Compound, Space group, Method, Result
trigonal ordered Rb₁.₅K₀.₅CdH₄, P3̄m1, r²SCAN, "electrons per atom (filled shells, Rb 4p) 6.0; band centre from the valence band top (filled shells, Rb 4p) -10.32 eV; electrons per atom (filled shells, K 3p) 6.0; band centre from the valence band top (filled shells, K 3p) -12.77 eV; electrons per atom (filled shells, Cd 4d) 10; band centre from the valence band top (filled shells, Cd 4d) -6.67 eV"
monoclinic KOH·4H₂O, P2₁/c, r²SCAN+rVV10, "electrons per atom (filled shells, K 3p) 6.0; band centre from the valence band top (filled shells, K 3p) -10.74 eV; electrons per atom (filled shells, O 2p) 5.1; band centre from the valence band top (filled shells, O 2p) -2.69 eV; electrons per atom (filled shells, H 1s) 0.4; band centre from the valence band top (filled shells, H 1s) -5.99 eV"
orthorhombic Li₅MnN₄, Pmmn, r²SCAN, "electrons per atom (filled shells, Mn 3d) 5.0; band centre from the valence band top (filled shells, Mn 3d) -4.10 eV; electrons per atom (filled shells, N 2p) 4.3; band centre from the valence band top (filled shells, N 2p) -2.28 eV"
Fe4NiRh5, P4/mmm, r²SCAN, "electrons per atom (filled shells, Fe 3d) 6.4; band centre from the Fermi level (filled shells, Fe 3d) -3.94 eV; electrons per atom (filled shells, Ni 3d) 8.7; band centre from the Fermi level (filled shells, Ni 3d) -2.31 eV; electrons per atom (filled shells, Rh 4d) 8.4; band centre from the Fermi level (filled shells, Rh 4d) -3.13 eV"
tetragonal Ga₂Ir₂Zn, P4/mbm, r²SCAN, "electrons per atom (filled shells, Ir 5d) 8.2; band centre from the Fermi level (filled shells, Ir 5d) -2.98 eV; electrons per atom (filled shells, Zn 3d) 10; band centre from the Fermi level (filled shells, Zn 3d) -7.53 eV; electrons per atom (filled shells, Ga 4s) 1.1; band centre from the Fermi level (filled shells, Ga 4s) -7.71 eV"
triclinic CsSe₂Te₄, P1, r²SCAN+rVV10, "electrons per atom (filled shells, Cs 5p) 6.0; band centre from the valence band top (filled shells, Cs 5p) -8.34 eV; electrons per atom (filled shells, Te 5s) 1.9; band centre from the valence band top (filled shells, Te 5s) -10.97 eV; electrons per atom (filled shells, Te 5p) 4.0; band centre from the valence band top (filled shells, Te 5p) -2.68 eV"
monoclinic AuBa₆Pd₃, P2₁/m, r²SCAN, "electrons per atom (filled shells, Ba 5p) 6.0; band centre from the Fermi level (filled shells, Ba 5p) -14.27 eV; electrons per atom (filled shells, Pd 4d) 9.7; band centre from the Fermi level (filled shells, Pd 4d) -2.87 eV; electrons per atom (filled shells, Au 5d) 9.9; band centre from the Fermi level (filled shells, Au 5d) -4.52 eV"
tetragonal BrOY, P4/nmm, r²SCAN+rVV10, "electrons per atom (filled shells, Y 4d) 1.2; band centre from the valence band top (filled shells, Y 4d) -2.45 eV; electrons per atom (filled shells, O 2p) 4.9; band centre from the valence band top (filled shells, O 2p) -1.99 eV; electrons per atom (filled shells, Br 4p) 5.4; band centre from the valence band top (filled shells, Br 4p) -1.46 eV"